double perovskite La₂MgO₆Rh; SOGGA; near-Fermi-level density of states (DOS, window half-width ≈ 0.4 eV): 0.498 states/eV per atom; spin polarisation of the electronic states near the Fermi level: -35.33 %; largest single-site spin moment (m_max): 0.563 Bohr magnetons
Pt₂SrZn₃ [P6/mmm], point defect Oᵢ⁰, periodic cell with 36 atoms; HSE; near-Fermi-level density of states (DOS, window half-width ≈ 0.4 eV): 0.278 states/eV per atom
VW2Si6 [I4/mmm]; GGA-PBEsol; near-Fermi-level density of states (DOS, window half-width ≈ 0.4 eV): 0.258 states/eV per atom
Ag₈Ga₄Sr [C2/m]; r²SCAN; near-Fermi-level density of states (DOS, window half-width ≈ 0.4 eV): 0.290 states/eV per atom
Ba₈Bi₅Se [I-4], point defect Va_Bi⁰ (site 1 of 2), periodic cell with 28 atoms; r²SCAN; near-Fermi-level density of states (DOS, window half-width ≈ 0.4 eV): 0.107 states/eV per atom
C₅Hf₃Ti₂ [C2/m], point defect Ta_Ti, on 1 of 6 sublattice sites; r²SCAN; near-Fermi-level density of states (DOS, window half-width ≈ 0.4 eV): 0.144 states/eV per atom
F₆InPt [C2/m]; SG4; near-Fermi-level density of states (DOS, window half-width ≈ 0.4 eV): 0.344 states/eV per atom
Fe₆MnNi₈Pt [I4mm]; r²SCAN; near-Fermi-level density of states (DOS, window half-width ≈ 0.4 eV): 0.639 states/eV per atom; spin polarisation of the electronic states near the Fermi level: -59.52 %; largest single-site spin moment (m_max): 3.566 Bohr magnetons
Ge₄La₃Pt₂ [C2/m], point defect Lu_La (site 2 of 2), doped with 11.1% lutetium; HSE; near-Fermi-level density of states (DOS, window half-width ≈ 0.4 eV): 0.392 states/eV per atom
CGa₂Ti₆ [P4/mmm]; OFR2; near-Fermi-level density of states (DOS, window half-width ≈ 0.4 eV): 1.000 states/eV per atom
GeOsSc [P-62m], point defect Va_Os⁰, periodic cell with 27 atoms; HISS; near-Fermi-level density of states (DOS, window half-width ≈ 0.4 eV): 0.224 states/eV per atom
C₃O₂Zr₆ [C2/m], point defect Va_Zr⁰ (site 2 of 2), periodic cell with 33 atoms; r²SCAN; near-Fermi-level density of states (DOS, window half-width ≈ 0.4 eV): 0.279 states/eV per atom
Ni₄Sc₂Si₄Zr [Immm], point defect Ge_Si (9-fold site), doped with 12.5% germanium; HSE; near-Fermi-level density of states (DOS, window half-width ≈ 0.4 eV): 0.340 states/eV per atom
HfMo₂N₃ [P6₃22]; r²SCAN; near-Fermi-level density of states (DOS, window half-width ≈ 0.4 eV): 0.400 states/eV per atom
Hf₂S₁₀VZr₂ [C2/m], point defect Hf_Zr⁰, periodic cell with 30 atoms; rVV10 (remark: doubtful: the cells may differ in a second way, such as a distortion that only some of them made, so their differences needn't come from the stated change); near-Fermi-level density of states (DOS, window half-width ≈ 0.4 eV): 0.240 states/eV per atom
AsLu₆S₄ [Cmcm]; r2SCAN+rVV10; near-Fermi-level density of states (DOS, window half-width ≈ 0.4 eV): 0.469 states/eV per atom
C₂HfN₂Ti₃ [P4/mmm], point defect Va_N⁰ (next to 6 Ti), periodic cell with 32 atoms; r²SCAN; near-Fermi-level density of states (DOS, window half-width ≈ 0.4 eV): 0.273 states/eV per atom
Al₄CoIr₂Ni [P4/mmm], point defect Ag_Ni, on 1 of 4 sublattice sites; r²SCAN; near-Fermi-level density of states (DOS, window half-width ≈ 0.4 eV): 0.296 states/eV per atom; spin polarisation of the electronic states near the Fermi level: 19.91 %; cell spin magnetic moment: 3.316 Bohr magnetons; largest single-site spin moment (m_max): 1.104 Bohr magnetons
PPd₅Zn [P4/mmm]; r2SCAN+rVV10; near-Fermi-level density of states (DOS, window half-width ≈ 0.4 eV): 0.420 states/eV per atom
Al₃BaGa₂Sr₂ [P6₃/mmc]; BEEF-vdW; near-Fermi-level density of states (DOS, window half-width ≈ 0.4 eV): 0.442 states/eV per atom
TiZnIn2 [P4/mmm]; r²SCAN; near-Fermi-level density of states (DOS, window half-width ≈ 0.4 eV): 0.364 states/eV per atom
F₅OTi₂ [Imm2], point defect Nb_Ti, on 1 of 8 sublattice sites; HSE (remark: doubtful: the cells may differ in a second way, such as a distortion that only some of them made, so their differences needn't come from the stated change); near-Fermi-level density of states (DOS, window half-width ≈ 0.4 eV): 0.009 states/eV per atom; largest single-site spin moment (m_max): 0.736 Bohr magnetons
Ge₃Y₅ [P6₃/mcm], point defect Sn_Ge, on 1 of 12 sublattice sites; LDA; near-Fermi-level density of states (DOS, window half-width ≈ 0.4 eV): 0.658 states/eV per atom
CoSnTi [P6₃/mmc], point defect Ti_Co⁰, periodic cell with 36 atoms; AM05; near-Fermi-level density of states (DOS, window half-width ≈ 0.4 eV): 0.911 states/eV per atom